r2SCAN+rVV10 gives MgSnTe2 (P63mc) a volume of 29.3 Å³/atom.

PBEsol against the same structure relaxed again gives cubic ZrN (compare: structure) an energy in PBEsol above the lower structure in its try's report of 3 meV per atom.

r2SCAN predicts that BaGa2Al2Se7 (Pmn21) has a formation energy of -1.17 eV/atom.

r2SCAN gives BaNdNbVO6 (P-421m) a formation energy of -3.10 eV/atom.

r2SCAN+rVV10 predicts that Ge3TeSe2 (P-3m1) has a shear modulus of 20 GPa and a Young's modulus of 48 GPa.

r2SCAN+rVV10 gives CsKI2 (P4/mmm) a volume of 50.8 Å³/atom.

HSE06 gives Al2Si7C7N2 (P3m1) a complexity factor of the electrons in HSE06 of 4, an electron mass in HSE06, in the lightest direction of 0.31 mₑ, an electron mass in HSE06, in the heaviest direction of 3.45 mₑ, a least vertical distance from the electrons' band to the next, near its edge, in HSE06 of 0.87 eV, an assured complexity factor of the electrons in HSE06 of 4 and an assured density-of-states mass of the electrons in HSE06 of 1.12 mₑ.

r2SCAN gives BaSn2WO6 (R-3) a formation energy of -2.04 eV/atom.